LAK on r2SCAN geometries run on low-density amorphous InGaZnO₄ (5.53 g/cm³), O atom (bonded to 1 In and 2 Ga; 2.76 Å from the defect) at an O vacancy (charge 0; the missing O was bonded to 2 In, 1 Ga and 1 Zn; nearest metals Ga at 1.4 Å, Zn at 1.6 Å, In at 2.5 Å, In at 2.9 Å and Ga at 3.1 Å) (remark: such values missed their lab check; a learned potential made the glass) finished: quadrupole coupling C_Q of ¹⁷O = 5.22 MHz